Simulation summary

The (100) surface of Pd2P2O7 (C2/c) (ending in half a plane of Pd over O) was studied in r2SCAN, where its γ_surf equals 0.75 J/m^2.
Within r2SCAN, the (100) surface of BiCuOSe (P4/nmm) (ending in BiCuOSe over BiCuOSe) is found to have a γ_surf of 0.50 J/m^2.